Y4Si3 (space group I-43d), (100) surface plane, terminated by half a plane of Si, with 2 Y beneath | r²SCAN | vacuum work function 3.44 eV
Dy2Au2In (space group P4/mbm), (110) surface plane, terminated by 2 In, with Dy beneath | r²SCAN | vacuum work function 4.26 eV
NiSbF (space group Pmmn), (010) surface plane, terminated by half a plane of NiSbF, with NiSbF beneath | r²SCAN | vacuum work function 4.96 eV
Zr5Pt3 (space group P6_3/mcm), (0001) surface plane, Zr3Pt3-terminated, with 2 Zr beneath | r²SCAN | vacuum work function 4.25 eV
SrAu3Ge (space group P4/nmm), (100) surface plane, SrAuGe-terminated, with 2 Au beneath | r²SCAN | vacuum work function 3.28 eV
Ag2CdGeO4 (space group I-4), (301) surface plane, O-terminated, with half a plane of O and Ag beneath | r²SCAN | vacuum work function 6.23 eV
Cu2InO4 (space group I4_1/a), (101) surface plane, O-terminated, with InO beneath | r²SCAN | vacuum work function 5.54 eV
V2W5 (space group C2/m), (31-1) surface plane, V2W5-terminated, with V2W5 beneath | r²SCAN | vacuum work function 4.85 eV
NbRh2Cu (space group P4/mmm), (001) surface plane, terminated by half a plane of Rh, with NbCu beneath | r²SCAN | vacuum work function 4.28 eV
CaNi2Si (space group P63/mmc), (10-10) surface, ending in half a plane of CaNi2 over CaNi2 | r²SCAN | vacuum work function 3.52 eV
In3Te4 (space group R-3m), (10-11) surface, ending in half a plane of In over Te, Te, In and In | r2SCAN+rVV10 | vacuum work function 4.80 eV
Ca2Au (space group Pnma), (100) surface, ending in Ca over 2 Au | r²SCAN | vacuum work function 2.67 eV
SrMgSi2 (space group Pnma), (001) surface, ending in Mg over Si | r²SCAN | vacuum work function 3.58 eV
Sr5Al9 (space group R-3m), (10-11) surface plane, Sr-terminated, with Al beneath | r²SCAN | vacuum work function 2.89 eV
FeNi2 (space group C2/m), (310) surface plane, FeNi2-terminated, with FeNi2 beneath | r²SCAN | vacuum work function 4.98 eV
SrIrIn4 (space group Pmma), (101) surface, ending in In over Sr | r²SCAN | vacuum work function 3.80 eV
HfRh4Al3 (space group R-3m), (10-11) surface plane, terminated by half a plane of Al, with Rh and Al beneath | r²SCAN | vacuum work function 4.28 eV
CeYbSe3 (space group Cmcm), (011) surface plane, Se-terminated, with Se, Se and Ce2Yb2 beneath | r2SCAN+rVV10 | vacuum work function 5.67 eV
Zr3Al3C5 (space group P6_3/mmc), (0001) surface plane, Al-terminated, with C beneath | r²SCAN | vacuum work function 2.73 eV
Ti4P3 (space group I-43d), (310) surface plane, TiP2-terminated, with Ti4P beneath | r²SCAN | vacuum work function 4.07 eV
rock-salt LaS (space group Fm-3m), (111) surface, ending in S over La | r2SCAN+rVV10 | vacuum work function 5.27 eV; vs observed: LaS (phase not stated): work function = 4.15 eV (1700 K, thermionic emission)
TlTi5Se8 (space group C2/m), (100) surface, ending in Se over Ti | r²SCAN | vacuum work function 5.27 eV
TiTaC2 (space group R-3m), (10-11) surface plane, C-terminated, with Ta beneath | r²SCAN | vacuum work function 5.31 eV
Y5In3 (space group P6_3/mcm), (0001) surface plane, terminated by 2 Y, with Y3In3 beneath | r²SCAN | vacuum work function 2.48 eV
BaRh2Si2 (space group P2_1/c), (001) surface plane, Si-terminated, with Rh and Si beneath | r²SCAN | vacuum work function 4.07 eV
BaMg4Zn (space group Pmma), (100) surface plane, Mg-terminated, with Mg and BaMgZn beneath | r²SCAN | vacuum work function 3.39 eV
NbTe4 (space group P4/mcc), (210) surface plane, Te-terminated, with Te, half a plane of Te and Te beneath | r2SCAN+rVV10 | vacuum work function 4.21 eV
Ti2BN (space group Cmcm), (001) surface plane, Ti2BN-terminated, with Ti2BN beneath | r²SCAN | vacuum work function 3.41 eV
Ti5Si3B (space group P63/mcm), (0001) surface, ending in Ti2B over Ti3Si3 | r²SCAN | vacuum work function 2.76 eV
V4Si2C (space group Pbam), (130) surface plane, V-terminated, with V and V beneath | r²SCAN | vacuum work function 4.24 eV
ScPtIn (space group P-62m), (10-10) surface plane, In-terminated, with Pt beneath | r²SCAN | vacuum work function 4.41 eV
ScPdZn (space group Cmcm), (001) surface plane, ScPd-terminated, with Zn beneath | r²SCAN | vacuum work function 3.50 eV